| formula | method | result |
|---|---|---|
| Cmcm TiSi2(001) on P42/mnm IrO2(101) | r2SCAN+rVV10 | interfacial work of separation 4.06 J/m^2; minimum interfacial distance 1.69 Å; contact potential difference Φ(TiSi$_{2}$) − Φ(IrO$_{2}$) -0.771 eV |
| HfSi/ZnTe(001) | r²SCAN | interfacial energy γ 1.06 J/m^2 |